Simulation summary

GGA-PBEsol gives Cu$_{2}$K$_{2}$SSe (Amm2) a mean electron mass of 0.34 m_e. r2SCAN meta-GGA predicts that Cd$_{4}$SeS$_{2}$Te (Pm) has a mean electron mass of 0.12 m_e.